Calculated properties

1. 2H-AlN, Be_Al-Si_Al pair, charge +1, spin 1/2, about Cs symmetry, nucleus: Al with 4 N at 1.87 to 1.90 Å, 1.89 Å from the atom with the most spin, mean of 2 alike: PBEsol on HSE06 geometries quadrupole coupling eQVzz/h of ²⁷Al 4.65 MHz, net spin on the atom (in its Voronoi cell) 0.000 electrons